Computed values

r2SCAN run on Na3ScCr2S6 (C2/m) finished: electron mass (along a) = 3.2 m_e, electron mass (along b) = 3.5 m_e
r2SCAN+U run on Li4SnVO6 (C2) finished: electron mass (at 4° from a) = 2.7 m_e, electron mass (at 4° from the normal to the ab plane) = 9.9 m_e, electron mass (along b) = 47 m_e